First-principles data

cleavage of the Si-N bond of SiF3-NHSiH3, a cluster model of Si3N4, by ethanoic acid in aqueous solution, microsolvated by 3 extra waters, 1 mol/L etchant, associative route by ωB97M-V/C-PCM//B3LYP-D4 (remark: this method missed its lab check; the change with temperature is unreliable; another of the molecules may react from a side branch more easily; ωB97M-V's Si-N barriers are far below those from measured etch rates) -> log10 of the reaction rate per bond in 1/s from the Eyring equation at 80 °C with 1 M etchant 5.6
Si-O bond cleavage of cluster SiH(GeH3)2-OH (modelling SiGe) by aqueous OH⁻, microsolvated by 3 extra waters, 1 mol/L etchant, associative route by PBE0-D3(BJ)/SMD//B3LYP-D4 (remark: this method missed its lab check; the change with temperature is unreliable) -> log10 of the reaction rate per bond in 1/s from the Eyring equation at 80 °C with 1 M etchant 3.4
Al-P bond breaking by HCl(aq) in AlP modeled as an Al(OH)2(H2O)-PH2 cluster, pathway with the new ligand coordinating to the metal first, 3 additional explicit waters, preformed etchant complex at 1 mol/L by DLPNO-CCSD(T)/CBS//B3LYP-D4 plus ωB97M-V/SMD solvation (remark: this method missed its lab check; the change with temperature is unreliable; the metal has fewer neighbors than in many solids, so may react far more easily than its film; the metal may hold too few waters; ωB97M-V's barriers on metals are below measured ones) -> log10 of the reaction rate per bond in 1/s from the Eyring equation at 80 °C with the preassociated etchant complex at 1 M 5.5
the aqueous oxidation of the Si-Si bond of Si(SiH3)(OH)2-SiH3 (a cluster model of silicon) by Cl2, 3 further explicit waters, etchant at 1 mol/L, one-step oxidation by ωB97M-V/C-PCM//B3LYP-D4 (remark: this method missed its lab check; the change with temperature is unreliable) -> log10 of the reaction rate per bond in 1/s from the Eyring equation at 80 °C with 1 M etchant 0.6
Si–O bond cleavage in Si(OH)F2-OSiH3 (SiO2 cluster model) by HF with H3PO4 in aqueous solution, 3 extra explicit H2O, [preassociated etchant] = 1 M, associative mechanism by LC-ωPBE-D3(BJ)/SMD//B3LYP-D4 (remark: this method missed its lab check; the change with temperature is unreliable) -> log10 of the reaction rate per bond in 1/s from the Eyring equation at 80 °C with the preassociated etchant complex at 1 M 5.1, log10 of the reaction rate per bond in 1/s from the Eyring equation at 160 °C with the preassociated etchant complex at 1 M 4.5
the aqueous oxidation of the Ge-H bond of GeH2(GeH3)-H (a cluster model of germanium) by H2O2 with HCl, 3 further explicit waters, etchant at 1 mol/L, its parts already together, one-step oxidation by LC-ωPBE-D3(BJ)/SMD//B3LYP-D4 (remark: this method missed its lab check; the change with temperature is unreliable; B3LYP-D4 and ωB97M-V disagree, so the saddle may be misplaced; ωB97M-V's barriers for Ge and SiGe are far above those from measured etch rates) -> log10 of the reaction rate per bond in 1/s from the Eyring equation at 80 °C with the preassociated etchant complex at 1 M -10.5
the aqueous cleavage of the Si-N bond of Si(OH)3-NH2 (a cluster model of silicon nitride) by HF, 1 further explicit water, etchant at 1 mol/L, associative path by LC-ωPBE-D3(BJ)/SMD//B3LYP-D4 (remark: this method missed its lab check; the change with temperature is unreliable; another of the molecules may react from a side branch more easily; ωB97M-V's Si-N barriers are far below those from measured etch rates) -> log10 of the reaction rate per bond in 1/s from the Eyring equation at 80 °C with 1 M etchant 7.0
Si–Ge bond cleavage in Si(OH)2F-GeH3 (a cluster model of SiGe) by HF2⁻ in aqueous solution, microsolvated by 3 extra waters, 1 mol/L etchant, associative route by r2SCAN-D4/SMD//B3LYP-D4 (remark: this method missed its lab check; the change with temperature is unreliable; ωB97M-V's barriers for Ge and SiGe are far above those from measured etch rates) -> log10 of the reaction rate per bond in 1/s from the Eyring equation at 80 °C with 1 M etchant 6.1
the aqueous oxidation of the Si-C bond of Si(OSiH3)(OH)2-CH3 (a cluster model of a low-k organosilicate) by H2O2 with F⁻, 3 further explicit waters, etchant at 1 mol/L, its parts already together, multistep oxidation by LC-ωPBE-D3(BJ)/SMD//B3LYP-D4 (remark: this method missed its lab check; the change with temperature is unreliable) -> log10 of the reaction rate per bond in 1/s from the Eyring equation at 80 °C with the preassociated etchant complex at 1 M -14.8
Zr-N bond-breaking reaction in wet etching of an oxidized zirconium nitride surface (modeled as the cluster ZrF3-NH2) by aqueous HF2⁻, plus 3 explicit H2O, etchant conc. 1 M, route beginning with attachment of the incoming group to the metal by LC-ωPBE-D3(BJ)/SMD//B3LYP-D4 (remark: this method missed its lab check; the change with temperature is unreliable; the metal has fewer neighbors than in many solids, so may react far more easily than its film; the metal may hold too few waters; ωB97M-V's barriers on metals are below measured ones) -> log10 of the reaction rate per bond in 1/s from the Eyring equation at 80 °C with 1 M etchant 5.8
the aqueous cleavage of the Si-Si bond of Si(SiH3)(OH)2-SiH3 (a cluster model of silicon) by HF2⁻, 2 further explicit waters, etchant at 1 mol/L, associative path by r2SCAN-D4/SMD//B3LYP-D4 (remark: this method missed its lab check; the change with temperature is unreliable) -> log10 of the reaction rate per bond in 1/s from the Eyring equation at 80 °C with 1 M etchant 3.7
Si-Si bond cleavage in SiH(SiH3)(OH)-SiH3 (a cluster model of silicon) by NH2O⁻ in aqueous solution, microsolvated by 3 extra waters, 1 mol/L etchant, associative route by ωB97M-V/C-PCM//B3LYP-D4 (remark: this method missed its lab check; the change with temperature is unreliable) -> log10 of the reaction rate per bond in 1/s from the Eyring equation at 80 °C with 1 M etchant 7.8